| compound | system | theory | IP [eV] |
|---|---|---|---|
| Mg₂TaN₃ | (100) surface slab, about 10 Å thick ({11-20} on the underlying hexagonal axes), with Ca for the outermost Mg | HSE06 | 3.5 |